Computed values

Within r²SCAN+rVV10, a surface O atom (bonded to Zn and Ga, and to Sn of the adsorbate; 0.5 Å below the adsorbate-free surface's top heavy atom) beside the adsorbed product of the step O-SnMe(NMe2)2* + H2O → O-SnMe(NMe2)(OH)* + HNMe2 (earlier: SnMe(NMe2)3 binds at O-H and loses NMe2 as HNMe2) on amorphous InGaZnO4 with 6.9 OH per nm² (coverage 0.86 per nm²) (remark: one small patch, and a learned potential made the glass; the surface is metastable, as it has a lower form; the product may have lower forms) is found to have a d_O-Zn of 1.90 Å, a d_O-Ga of 1.96 Å and a surface–adsorbate O–Sn bond length of 2.06 Å.